DFT results

Task: estimate the RPBE//r2SCAN+rVV10 result for the reaction Ge2H6(g) → GeH3* + GeH3* (dissociative adsorption) at two neighbouring top atoms (bare Si and bare Si) on otherwise H-terminated Si(111) (periodic surface cell, 1.15 nm²) (remark: not checked against measurements).
Answer: adsorption energy before reaction (negative if bound) 0.00 eV and product energy referenced to the separated reactants -2.03 eV

Q: What does HSE06-D3(BJ)//r2SCAN+rVV10 give for the reaction O-H* + SiMeCl3 → O-SiMeCl2* + HCl (first ligand exchange) on α-cristobalite SiO2(101) at a hydroxyl coverage of 4.9 nm⁻² (one OH per silanol Si) (slab area 1.63 nm² per cell) (remark: not checked against measurements)?
A: The reactant adsorption energy (negative if bound) is -0.59 eV, the overall reaction energy ΔE (isolated reactants → isolated products) is -0.52 eV, the overall reaction energy at the most favourable site found (isolated reactants → isolated products) is -0.64 eV, the net energy change for adsorption plus surface reaction, starting from separated reactants and excluding product desorption is -1.00 eV and the energy of desorption of the volatile reaction product is 0.48 eV.